Computed values

LiO4RhTi (Imma) was studied in r²SCAN+rVV10, where its theoretical band gap Eg equals 1.36 eV.
Within r²SCAN, GaSb3Ti2 (P-4m2) is found to have a magnetic moment of 0.00 μB per atom.